First-principles data

formula; space group; functional; result
Mg2NbO2F3; Imm2; r2SCAN; bulk modulus 125 GPa
Cu2MnTi2O8; C2; r2SCAN+U; calculated lowest direct bandgap 1.71 eV
Pt2GeO6; Pnnm; r2SCAN; bulk modulus 239 GPa
Ni4TaNb4Sb3O24; P1; r2SCAN+U; "volumetric mass density 6.27 g/cm^3; decomposition energy (negative if stable) 17 meV atom⁻¹"